Calculated properties

At the r²SCAN+rVV10//rev-vdW-DF2 level, the reaction SiH4* → SiH3* + H* on Si-terminated MnP-type RhSi(011) (axes b < a < c) precovered with 4.4 PF3 per nm² (1.58 nm² cell) (remark: the same calculation in rev-vdW-DF2 missed its lab check on clean surfaces' barriers; no saddle was found on the path; it binds differently on the clean surface; the top lies below the separated reactants or products) shows a change in peak energy of the proposed reaction pathway from the clean surface, both referenced to the gas phase of 0.02 eV.